Crystal & Case & Method & Remark & Result \\
\hline
initially bare Cu(110), after adsorbing 1.4 Cl per nm² & reaction Cl(g) → Cl(surface), 0.72 nm² cell & RPBE//r2SCAN+rVV10 & r2SCAN+rVV10 missed its lab check & mean reaction energy (from zero up to this coverage) -3.13 eV \\
previously adsorbate-free ($\bar{1}$11) face of monoclinic-phase HfO$_2$ in which 0.8 oxygen atoms per nm² have been exchanged for sulfur & reaction O(surface) + H2S(g) → S(surface) + H2O(g), in-plane supercell area: 1.31 nm2 & (RPA+rSE)@PBEsol//r2SCAN+rVV10 & not checked against measurements; rSE may overbind here & mean reaction energy (from zero up to this coverage) -0.18 eV \\
initially clean Si(100)-p(2×2) with buckled dimers after adsorption of 8.5 Br atoms per nm² & reaction Br(g) → Br(surface), in-plane supercell area: 1.18 nm2 & HSE06//r2SCAN+rVV10 & r2SCAN+rVV10 missed its lab check on metals; a rebuilt layer, which a real surface needn't reach & mean reaction energy (from zero up to this coverage) -2.91 eV \\
H adsorbed on clean Al(110), coverage 1.1 nm⁻² & reaction H(g) → H(surface), in-plane supercell area: 0.90 nm2 & RPBE//r2SCAN+rVV10 & r2SCAN+rVV10 missed its lab check & mean reaction energy (from zero up to this coverage) -2.15 eV \\
initially bare Si0.5Ge0.5(100), with buckled dimers (p(2×2)), after adsorbing 0.8 HCl per nm² & reaction HCl(g) → HCl(surface, split or whole), 1.23 nm² cell & RPBE//r2SCAN+rVV10 & r2SCAN+rVV10 missed its lab check on metals; one random arrangement of the alloy & mean reaction energy (from zero up to this coverage) -1.76 eV \\
HF/In$_2$O$_3$(111) (bixbyite phase, coverage 6.8 nm⁻², clean starting surface) & reaction HF(g) → HF(surface, split or whole), in-plane supercell area: 1.78 nm2 & rev-vdW-DF2//r2SCAN+rVV10 & not checked against measurements; a rebuilt layer, which a real surface needn't reach & mean reaction energy (from zero up to this coverage) -1.28 eV; mean reaction energy (from 5.1 per nm² up to this coverage) -1.22 eV \\
initially clean RuAl(110) after adsorption of 12.0 F atoms per nm² & reaction HF(g) → F(surface) + 1/2 H2(g), in-plane supercell area: 1.00 nm2 & RPBE//r2SCAN+rVV10 & r2SCAN+rVV10 missed its lab check; a rebuilt layer, which a real surface needn't reach; r2SCAN+rVV10's magnetism here may be an artefact & mean reaction energy (from zero up to this coverage) -1.06 eV \\
reorganized amorphous Si$_3$N$_4$ surface with NH$_2$ and NH terminations after displacement of 2.6 NH$_2$ nm⁻² by F & reaction NH2(surface) + HF(g) → F(surface) + NH3(g), in-plane supercell area: 1.16 nm2 & RPBE//r2SCAN+rVV10 & not checked against measurements; its edge-sharing tetrahedra may be unusually reactive; one patch of a glass that a learned potential made & mean reaction energy (from zero up to this coverage) -1.07 eV; mean reaction energy (from 1.7 per nm² up to this coverage) -0.96 eV \\